First-principles data

Task: estimate the r²SCAN+rVV10//rev-vdW-DF2 result for Ni(Me-amd)2 adsorbed on Al-terminated Ni2Al3(10-11) (Me-amd: N,N'-dimethylacetamidinate) (remark: the same calculation in rev-vdW-DF2 missed its lab check; some starts fell apart, so it may be short-lived).
Answer: adsorption energy (negative if bound) -5.64 eV and formation energy (against Ni(s), CH4(g), NH3(g) and H2(g)) 6.06 eV

Task: estimate the rev-vdW-DF2 result for the band of the O-H stretch of hydrogen-bonded OH bonded to Si (one mode per cell) at the reacting site before the step O-MoCl4* + N2H4 → O-MoCl3(NHNH2)* + HCl (earlier: MoCl5 binds at O-H and loses Cl as HCl) on SiO2(101) (α-cristobalite, 4.9 single silanols/nm²) (slab model with a cell area of 1.6 nm²) (remark: such values missed their lab check in r2SCAN+rVV10).
Answer: harmonic wavenumber 3485 cm-1

Q: What does rev-vdW-DF2 give for an ordered monolayer of the aminosilane C22H49NSi (O-H* + R-SiMe2(NMe2) → O-SiMe2R* + HNMe2, R = octadecyl) on m-ZrO2(-111) (hydroxylated, 4.5 bridging OH per nm²) (areal density 2.25 nm⁻², 1-molecule supercell) (remark: not checked against measurements; includes a rearrangement of the surface)?
A: The reaction energy per molecule (from the uncoated surface and the gas, negative if favourable) is -2.31 eV and the reaction energy per area (from the uncoated surface and the gas, negative if favourable) is -5.2 eV/nm².

Q: What does DFT (PBEsol) give for a single In adatom on Rh(110)?
A: The distance to the nearest Rh atom (at its lowest site) is 2.72 Å, the height above the clean surface's outermost atom (at its lowest site) is 1.48 Å, the Bader charge (at its lowest site) is 0.43 e and the magnitude of its Hirshfeld spin moment (at its lowest site) is 0.00 μB.

Task: estimate the ωB97X-D3(BJ) result for the gas-phase ligand exchange Mo((CH3)3CN)2Cl2 + Si2H6 → MoH((CH3)3CN)2Cl + SiH3SiH2Cl.
Answer: activation entropy at 298 K and 1 bar (from separated reactants, singlet path) -179.4 J/(mol K) and zero-point contribution to the activation enthalpy (from separated reactants, singlet path) 6.2 kJ/mol

Task: estimate the optB88-vdW//rev-vdW-DF2 result for the reaction hfac* + CH3OH* → Hhfac* + CH3O* on Ir(100) (Hhfac: hexafluoroacetylacetone (enol), hfac: hexafluoroacetylacetonate) (remark: not checked against measurements).
Answer: reaction energy (each species adsorbed separately) -0.32 eV

Q: What does r²SCAN+rVV10 give for the reaction O-GaCl2* + H2O → O-GaCl(OH)* + HCl (co-reactant's ligand exchange; following O-H* + GaCl3 → O-GaCl2* + HCl; the grafted Ga is bonded to one O and one OH of the surface) on hydroxylated wurtzite ZnO(0001), with 5.6 bridging OH per nm² (1.08 nm² cell) (remark: the polar slab has an unscreened field; the reference surface relaxed to a lower form; the saddle covers only part of the step)?
A: The zero-point correction to the activation barrier (from the adsorbed state) is -0.02 eV and the zero-point correction to the transition-state energy (relative to the separated reactants) is 0.05 eV.

Task: estimate the TASK on r²SCAN+rVV10 geometries result for a short-circuited RuAl(110)/Hf0.5Zr0.5O2(001)/RuAl(110) capacitor with a ferroelectric Pca2_1 film (8 cation planes thick, ordered alloy, CsCl-type RuAl strained to fit the film, abrupt single-domain model, polarization counted from cubic fluorite, with 1/2 O removed and 1/2 N added for each outermost cation at its top interface) (remark: not checked against measurements).
Answer: difference between the polarities in the two interfaces' mean electron barrier (polarized up minus down) 0.01 eV

Q: What does DFT (r2SCAN) give for one P atom captured by the Ti monovacancy in cubic TiN (Fm-3m, cubic) (remark: not checked against measurements; the small cell strains the interstitial, raising its energy)?
A: The log10 of the vacancies per host atom needed to trap half of the P (100 °C) is -69.2, the log10 of the vacancies per host atom needed to trap half of the P (400 °C) is -38.5 and the log10 of the vacancies per host atom needed to trap half of the P (800 °C) is -24.3.

Task: estimate the rev-vdW-DF2//r²SCAN+rVV10 result for the etch step H2O2(g) → H2O (near the surface, with no covalent bond to it) + O (on the site's neighbour Si and a further Ge), with the surface's Si-Ge parted (the first reaction of H2O2 near the Si-Si back bond of (*Ge)(*GeH)(*Si)SiH) on Si0.5Ge0.5(100)-(2×1), with one H on each dimer atom (near the site: one Si that starts bonded to Si at 2.36, Si at 2.36, Si at 2.39 and Ge at 2.41 Å, 1.22 nm² cell) (remark: r2SCAN+rVV10 missed its lab check on barriers; another bond may react more easily; one random arrangement of the alloy).
Answer: activation barrier (from the adsorbed state) 0.52 eV, transition-state energy (relative to the separated reactants) 0.24 eV, reverse barrier 4.18 eV and overall barrier (largest rise from any state to a later one) 0.52 eV

Q: What does harmonic transition-state theory on r²SCAN+rVV10//rev-vdW-DF2 give for the reaction Mo(N(CH3)2)3(NH3)* → Mo(HN(CH3)2)(N(CH3)2)2(NH2)* on Mo/N-terminated β-Mo2N(001) (remark: the same calculation in rev-vdW-DF2 missed its lab check on barriers; only an estimate, as no saddle converged; further bonds break past the saddle)?
A: The log10 of the forward rate constant in s⁻¹ (200 °C) is 2.7, the log10 of the forward rate constant in s⁻¹ (300 °C) is 4.5, the log10 of the forward rate constant in s⁻¹ (400 °C) is 5.8 and the log10 of the backward rate constant in s⁻¹ (300 °C) is 0.3.

Task: estimate the ωB97M(2) with measured sublimation enthalpies and rev-vdW-DF2's formation energy of the solid result for 5 MoCl4(g) + 32 SiHCl3(g) → Mo5Si3(s) + 29 SiCl4(g) + 16 H2(g) (remark: the same calculation in ωB97M-V missed its lab check).
Answer: reaction enthalpy at 298 K -19.92 eV

Q: What does r²SCAN on r²SCAN+rVV10 geometries give for a Zr atom (bonded to 4 N, and to 2 Ge of the surface) of intact adsorbed Zr(NMe2)4 on p(2×2) asymmetric-dimer reconstruction of clean Ge(100) (0.78 nm⁻² coverage)?
A: The Bader charge of Zr (ground state) is 2.28 e.

Task: estimate the binary-encounter-Bethe (BEB) theory on G0W0 levels//ωB97X-D3(BJ) result for gaseous Ga(O2CH)2 (name: bis(formato)gallium) (remark: not checked against measurements).
Answer: electron energy at the peak of the ionization cross section 94 eV

Q: What does optB88-vdW//rev-vdW-DF2 give for the transfer of one H atom from SiH3N(C(CH3)(NCH(CH3)2))(CH(CH3)2)* to the Si-terminated CoSi2(111) surface, leaving SiH2N(C(CH3)(NCH(CH3)2))(CH(CH3)2)* (remark: the same calculation in rev-vdW-DF2 missed its lab check; a lower, chelated state may have been missed)?
A: The activation barrier from the adsorbed reactant is 0.59 eV.

Task: estimate the hybrid DFT (HSE06) result for the O interstitial near the SiO2/4H-SiC(11-20) interface (d = 7.4 Å into 4H-SiC (interface 2), q = +2: 1 C + 2 Si bonded, q = -2: 4 Si bonded) (remark: one site in one model; its depth differs with its charge; this method missed its lab check; includes rebonding).
Answer: mass-weighted displacement ΔQ between the charge states (0/-2) 12.8 amu^½ Å